Within HSE06@PBE, PbSi7C8 (P3m1) is found to have a computed band gap of 0.91 eV.
body-centered cubic ruthenium was studied in r2SCAN meta-GGA (remark: doubtful: the cell is unstable against strain in DFT), where its elastic constant C11 equals 60.85 GPa, its elastic constant C12 equals 431.4 GPa and its elastic constant C44 equals 186.6 GPa.